formula	symmetry	method	average distance d$_{avg}$ from Cu to the 9 nearest atoms [Å]
Co2Cu2In3Al3	Pm	PBE	2.666
Mg2Y4Ni2CuAg	Amm2	PBEsol	2.929